DFT results

With optB88-vdW//rev-vdW-DF2, we obtain for N2* → 2 N* on Al/Co-terminated CoAl(110) (remark: the same calculation in rev-vdW-DF2 missed its lab check) an Ea from the adsorbed reactant of 2.12 eV and a transition-state energy referenced to the vapour-phase reactant of 1.21 eV.
With DFT (r2SCAN), we obtain for a Zn atom (bonded to 4 O; 3.97 Å from the defect) at an O vacancy (charge +2; the missing O was bonded to 4 In; nearest metals In at 2.1 Å, In at 2.3 Å, In at 2.3 Å, In at 2.6 Å and Zn at 3.0 Å) in amorphous In-Zn oxide (In:Zn = 1:1) (remark: not checked against measurements; a learned potential made the glass; without the cell's charged background, about 0.2 eV higher per unit of positive charge; with the core hole its sign may differ) a Zn 1s binding energy shift without final-state effects, relative to the Zn average in the defect-free film of -0.29 eV and an initial-state contribution to the Zn 1s binding energy shift, referenced to the same atom with no defect present of -0.26 eV.
Calculations on indium-doped wurtzite AlN (16.7% of cation sites) ((0001) thin film, in-plane biaxial strain +2%, one Al40In8N48 quasirandom supercell, homogeneous ferroelectric switching along the path through the planar h-BN-like configuration) with r²SCAN+rVV10 (remark: this method missed its lab check; real films switch at far lower fields) yield an intrinsic coercive field from max. dE/dP along the path, forward switching of 32.2 MV/cm and an Ec,int from the path's maximum slope, backward direction of 32.0 MV/cm.
With r²SCAN+rVV10, we obtain for the reaction Zr* + 4 F* + SiCl4(g) → Zr vacancy + ZrF3Cl(g) + SiFCl3(g) at a top Zr atom (originally bonded to already come out onto the surface, 6.4 Å from its site, and has 6 F) on fluorine-terminated m-ZrO2(-111) with a F surface density of 18.0 nm⁻² (with surface reconstruction, 1.33 nm² surface cell) (remark: this method missed its lab check on which materials etch; the surface has many rebuilt forms, and lower ones may exist; the surface is metastable, as it has a lower form) an energy change of the overall reaction per etched atom of 2.18 eV.
Calculations on gaseous RhBr2 with r²SCAN-D4//PBE0-D3(BJ) yield a spin-state splitting EBS-doublet − E_quartet of 23.5 kJ mol⁻¹.
With DFT-PBEsol, we obtain for Zr-Si divacancy in ZrSi2 [Cmcm] (remark: the same calculation in r2SCAN missed its lab check on diffusion in compounds; a lower path may exist) a migration energy along a of 2.17 eV, a diffusion activation energy Q along the a axis, defect formation plus migration, stoichiometric composition at 300 °C of 4.93 eV, a migration energy along the c axis of 2.16 eV and a defect formation energy plus migration barrier along the c axis, stoichiometric crystal at 300 °C of 4.92 eV.
With DFT-PBEsol, we obtain for (Mg, Ta) co-doped anatase TiO2 (1 Mg_Ti + 2 Ta_Ti in 8 f.u.) (lowest-energy arrangement identified, unstressed, Cm, a ≤ b in the ideal anatase setting) (remark: not checked against measurements; includes local shifts around the defects) an average polar shift of Ti in the a direction of 0.000 Å, a mean polar off-centring of titanium along the b axis of 0.013 Å and an average c-axis polar displacement of titanium atoms of 0.028 Å.
Calculations on a Si3≡C• dangling bond near the SiO2/4H-SiC polar-face interfaces, model 3 (at a depth of 1.0 Å in 4H-SiC, measured from interface 2 between its C face (000-1) and SiO2) with hybrid DFT (HSE06) (remark: one site in one model) yield an integrated spin density in charge state +1 of 0.00 μ_B, a shortest bond length of the C atom, to Si, charge state +1 of 1.854 Å and an intrinsic atomic orbital (IAO) partial charge of C in charge state +1 of -0.57 e.
With CCSD(T)//PBE0-D3(BJ), we obtain for the gas-phase reaction Zn(OH)2 → Zn(OH) + OH (remark: not checked against measurements) a reaction enthalpy for bond cleavage at 298 K of 421.5 kJ mol⁻¹.
With r²SCAN+rVV10, we obtain for Mo(CO)6 adsorbed on bare cubic TaN(100), distorted (coverage 0.65 per nm², intact) (remark: a lower magnetic state wasn't used; the thin slab distorts; the surface is metastable, as it has a lower form) a surface deformation energy of 3.16 eV, a deformation energy of the adsorbate of 4.03 eV, an interaction energy of the deformed adsorbate and surface of -10.67 eV and a ΔEc,nl on adsorption (nonlocal dispersion term) of -0.95 eV.
Calculations on CH3OH on F/Mo(110) at an F precoverage of 7.1 atoms/nm² (A = 1.12 nm²) with r²SCAN+rVV10//rev-vdW-DF2 (remark: the same calculation in rev-vdW-DF2 missed its lab check on clean surfaces) yield an adsorption energy E_ads (negative = bound) of -1.11 eV and a weakening of adsorption relative to the clean surface (positive if weaker) of -0.15 eV.
With r²SCAN+rVV10, we obtain for one Mo atom on free-standing pristine monolayer 1T-SnS2 (where it lands) an electrons lost by Mo according to Bader charge analysis of 1.10 e, a distance of closest approach between Mo and S atoms of 2.31 Å and a distance of closest approach between Mo and Sn atoms of 2.62 Å.